{"compound": "Sn2Ta", "space_group": "P3_112", "method": "r2SCAN+D3(BJ)-ATM", "near-Fermi-level density of states (DOS, window half-width ≈ 0.4 eV) [states/eV per atom]": 0.400}
{"compound": "ordered Sn0.0625Si0.9375", "space_group": "P3m1", "system": "neutral silicon monovacancy (site 11 of 15), periodic cell with 64 atoms", "method": "PBEsol", "near-Fermi-level density of states (DOS, window half-width ≈ 0.4 eV) [states/eV per atom]": 0.110}
{"compound": "Au4BiIn", "space_group": "Cmcm", "method": "r2SCAN+SOC", "remark": "doubtful", "near-Fermi-level density of states (DOS, window half-width ≈ 0.4 eV) [states/eV per atom]": 0.384}
{"compound": "AuBiCa", "space_group": "F-43m", "method": "SOGGA", "near-Fermi-level density of states (DOS, window half-width ≈ 0.4 eV) [states/eV per atom]": 0.141}
{"compound": "ordered MgGa4.5Al0.5", "space_group": "P4/mmm", "system": "neutral gallium monovacancy (site 1 of 4), periodic cell with 24 atoms", "method": "PBEsol", "near-Fermi-level density of states (DOS, window half-width ≈ 0.4 eV) [states/eV per atom]": 0.392}
{"compound": "Ag3Hg", "space_group": "Pm-3m", "system": "Ga substituting for Hg, 1 in 8", "method": "HSE06", "near-Fermi-level density of states (DOS, window half-width ≈ 0.4 eV) [states/eV per atom]": 0.225}
{"compound": "Hf3Pt3Ti2", "space_group": "P6_3/mcm", "system": "neutral hafnium interstitial, periodic cell with 32 atoms", "method": "r2SCAN", "near-Fermi-level density of states (DOS, window half-width ≈ 0.4 eV) [states/eV per atom]": 0.866}
{"compound": "Al3Sc2Zn", "space_group": "R-3m", "system": "niobium dopant on a scandium site, substitution level 1/8", "method": "r2SCAN", "near-Fermi-level density of states (DOS, window half-width ≈ 0.4 eV) [states/eV per atom]": 0.591}
{"compound": "PdSr6Zn", "space_group": "P-31c", "system": "silver dopant on a palladium site, substitution level 1/4", "method": "OFR2", "near-Fermi-level density of states (DOS, window half-width ≈ 0.4 eV) [states/eV per atom]": 0.982}
{"compound": "TiAl3-type InPd3", "system": "iridium dopant on an indium site, substitution level 1/8", "method": "PBEsol", "near-Fermi-level density of states (DOS, window half-width ≈ 0.4 eV) [states/eV per atom]": 0.757}
{"compound": "Co2HfSi2", "space_group": "I4/mmm", "system": "gold dopant on a silicon site, substitution level 1/10", "method": "r2SCAN", "near-Fermi-level density of states (DOS, window half-width ≈ 0.4 eV) [states/eV per atom]": 0.509}
{"compound": "Sc4CuAu3Ga4", "space_group": "Pm", "method": "r2SCAN", "near-Fermi-level density of states (DOS, window half-width ≈ 0.4 eV) [states/eV per atom]": 0.463, "mixing energy relative to ScCuGa and ScAuGa in the Pnma structure [meV atom⁻¹]": 5.067}
{"compound": "Zn3Ga2Ge3N8", "space_group": "Cmm2", "system": "In substituting for Ga (site 1 of 2), 1 in 4", "method": "r2SCAN", "near-Fermi-level density of states (DOS, window half-width ≈ 0.4 eV) [states/eV per atom]": 0.054}
{"compound": "Cr6IrRh", "space_group": "Pm-3", "method": "PBEsol", "near-Fermi-level density of states (DOS, window half-width ≈ 0.4 eV) [states/eV per atom]": 1.390, "mixing energy relative to Cr3Ir and Cr3Rh in the Pm-3n structure [meV atom⁻¹]": -0.722}
{"compound": "γ′-Co4N", "system": "selenium dopant on a nitrogen site, substitution level 1/8", "method": "r2SCAN", "near-Fermi-level density of states (DOS, window half-width ≈ 0.4 eV) [states/eV per atom]": 0.862, "spin polarization near EF [%]": -69.53, "total magnetization of the cell [μB]": 51.18, "maximum spin magnetic moment on a single atom [μB]": 2.083}
{"compound": "MgNiSc2", "space_group": "P4/mmm", "method": "r2SCAN+rVV10", "near-Fermi-level density of states (DOS, window half-width ≈ 0.4 eV) [states/eV per atom]": 0.699}